Task: estimate the rev-vdW-DF2 result for TiCl2 adsorbed on silicon-terminated C54-TiSi2(111) after deposition of 13.2 at./nm² of silicon (1.36 nm² cell) (remark: this method missed its lab check on clean surfaces; the search may have missed a lower arrangement of the layer).
Answer: formation energy, ΔE_form, using solid Ti, HCl gas and H2 gas as references -3.82 eV

Q: What does PBE0-D4//rev-vdW-DF2 give for gaseous SnF2 in the saturated vapor over solid Sn2F4 (molecules joined by long bonds, space group C2/c, 4 formula units per primitive cell) (remark: the same calculation in rev-vdW-DF2 missed its lab check on differences between like compounds; melting and decomposition are ignored)?
A: The vapor mole fraction yi at P_sat = 1 Torr is 0.53.

Q: What does optB88-vdW//r2SCAN+rVV10 give for a full inhibitor layer of trimethoxy(propyl)silane (bound by Si(nPr)(OMe)3 + H* → SiC5H13O2* + CH4O) on (0001) surface of β-Si3N4 with 6.0 OH and 6.0 NH groups per square nanometre (1.50 nm² cell, 2.0 molecules per nm²) (remark: r2SCAN+rVV10 missed its lab check on layers' densities and losses; the slab has a lower form; this layer may not form)?
A: The mean energy of reaction per molecule is -1.01 eV and the energy change on re-adsorption of the most loosely bound inhibitor molecule is -1.24 eV.

Q: What does CCSD(T)//ωB97X-D3(BJ) give for dissociative electron ionisation of an isolated RhBr4 molecule giving neutral RhBr3, Br⁺ and 2 outgoing electrons (remark: not checked against measurements; a ground state's spin is unsure)?
A: The thermochemical onset at 0 K is 13.30 eV.

Q: What does r2SCAN ΔSCF on r2SCAN+rVV10 geometries give for an O atom (bonded to 3 W of the surface) of reacted N2O (split into N2 (on W) and O (on W)) on clean W(110) surface (coverage 0.88 per nm²) (remark: not checked against measurements; other products may be lower)?
A: The ΔBE(O 1s) vs. O bonded to N in N2O(g) (adsorbate-free surface work function Φ added) is -6.36 eV, the initial-state O 1s chemical shift referenced to N-bonded O in the free N2O molecule, after adding the surface's pre-adsorption work function is -1.30 eV and the final-state effect on the O 1s core-electron binding energy shift from O bonded to N in gaseous N2O, with energy scales aligned by adding the adsorbate-free surface's work function is -5.06 eV.

Q: What does dielectric-dependent r2SCAN hybrid on r2SCAN geometries give for the Lomer dislocation in aluminium antimonide (AlSb) in F-43m, no. 216 (Burgers vector 1/2⟨110⟩, line along ⟨110⟩, glide plane (001), core structure: 5/7 ring, dipole array with cores 22 Å apart) (remark: not checked against measurements; the crystal between the cell's cores is strongly sheared)?
A: The mean line energy of the Al and Sb cores, including core and elastic contributions is 0.921 eV/Å.

Task: estimate the r2SCAN result for ZrB2 in P6/mmm (AlB2-type structure, in shear on (0001) along [2-1-10], other stresses relaxed).
Answer: shear component of the Cauchy stress at an imposed shear strain of 21% 40.0 GPa

Q: What does r2SCAN molecular dynamics give for the N primary knock-on atom (PKA) in aluminium nitride (AlN) in P63mc, no. 186 (wurtzite structure, bonded to 4 Al, 192-atom cell at 0 K, kicked about 3° off [11-20], 38° from pointing at a bonded neighbour, on a line that passes 0.2 Å from the N atom 3.1 Å ahead, one trajectory after a recoil of 20.6 eV)?
A: The time of maximum potential energy is 61.1 fs, the displacement of the primary knock-on atom from its lattice site at maximum potential energy is 3.69 Å, the closest approach between any two aluminum atoms in the cell is 2.52 Å, the minimum Al–N distance reached in the cell is 1.39 Å and the closest approach between any two nitrogen atoms in the cell is 1.28 Å.